DFT results

ordered Sn0.25Ge0.25Si0.5 in I-42d was studied in r2SCAN, where its K0 equals 73 GPa.

GeLi2O3 in C2/c (temperature: 300) was studied in r2SCAN, where its lattice thermal conductivity κL in the c direction at room temperature from the phonon BTE with the r2SCAN functional equals 4.59 W/mK.

Within r2SCAN, SbSeY2 in Pmmn is found to have a density of 5.83 g/cm³, an energy relative to the most stable decomposition products of 9 meV atom⁻¹, a cohesive energy of the solid of 5.04 eV atom⁻¹ and a DOS at EF of 0.35 per eV per atom.

AlCu2InSe4 in I-4 was studied in Boltzmann equation in r²SCAN+rVV10, where its fraction of the phonon thermal conductivity carried by interband tunneling at room temperature (r2SCAN BTE) equals 2.00 %, its κph anisotropy ratio (max/min, 300 K, r2SCAN-BTE) equals 1.01, its κ_lat along the lowest-conductivity axis (T = 300 K, BTE, r²SCAN) equals 5.45 W/mK, its average frequency-normalised phonon linewidth at room temperature (Boltzmann transport, r2SCAN) equals 2.10 % and its average κL at room temperature (BTE, r2SCAN) equals 5.47 W/mK.

Within PBEsol, Nb2RhZr2 in I4/mmm is found to have an E_f of -0.3 eV atom⁻¹.

Within r2SCAN, a Co3Pd8(113) slab in C2/m is found to have a work function Φ of 4.9 eV.

Within r2SCAN, Mn7Fe in Im-3m is found to have a G-modulus of 59 GPa and a Young's modulus (Y) of 146 GPa.

Within r2SCAN, Pd5Sc6 in Immm is found to have a net magnetization of 0.0 μB/atom.

CoLaNi4 in Cmmm (double counting: fixed, kelvin: 600) was studied in r²SCAN+DMFT at 600 K with a fixed double counting, paramagnetic, where its energy gap from paramagnetic DMFT equals 0.0 eV.

Within r²SCANh, Li2O13Ti6 in C2/m (remark: without LO-TO splitting) is found to have an ω_max(Γ) of 954 cm⁻¹.

Within r2SCAN, ZrTi3N4 in Cmmm is found to have a 300 K resistivity of 8-nm-wide square nanowires from r2SCAN, corrected for spin-orbit interaction where applicable of 25.3 μΩ-cm, a r2SCAN Drude scattering time τ of electrons at room temperature, including any SOC correction of 4.5 fs, a ρph(77 K) from Ziman's formula (r2SCAN, with any SOC correction) of 1.90 μΩ-cm, a Drude plasma frequency from r2SCAN, SOC-corrected where applicable of 7.23 eV, a r2SCAN phonon-limited temperature coefficient of resistivity α at room temperature with any correction for spin-orbit coupling of 0.420 % per K and a resistivity anisotropy ρ_max/ρ_min of 1.07.

ordered ZrSe0.5S2.5 in Pm was studied in r2SCAN, where its ε∞ (r2SCAN) equals 7.43.